Computed values

At the r2SCAN meta-GGA level, a Cu<sub>3</sub>RhH(0001) slab [#156] shows a ΔE<sub>ads</sub> of undissociated CH<sub>4</sub> at the r²SCAN level of -0.19 eV.

At the r²SCAN+rVV10 level, Sc<sub>2</sub>Te<sub>2</sub>Se [#166] shows a mass per unit volume of 5.13 g cm⁻³, a signed distance to the hull of all other phases (positive above) of 72 meV atom⁻¹ and a cohesive energy of 4.78 eV/atom.

According to r2SCAN meta-GGA, a Ge<sub>5</sub>S<sub>6</sub>(331) slab [#216] (remark: may be polar) has a surface energy γ of 0.45 J/m^2.

According to r2SCAN meta-GGA, the (001) surface of TiPt5Si [P4/mmm] has a vacuum work function of 5.26 eV.

At the r²SCAN+rVV10 level, a TaLi<sub>3</sub>Cs<sub>4</sub>As<sub>4</sub>(001) slab [#121] shows a surface energy γ of 0.18 J/m^2.

At the r²SCAN+rVV10 level, Ba<sub>4</sub>Na<sub>2</sub>O<sub>5</sub> [#164] shows a ΔE<sub>f</sub> of -2.43 eV/atom.

At the r2SCAN meta-GGA level, CuTiSi [#189] shows a V/N of 13.7 Å³ per atom.

According to r2SCAN meta-GGA, Ni<sub>4</sub>YCa [#166] has a ΔE<sub>f</sub> of -0.25 eV/atom.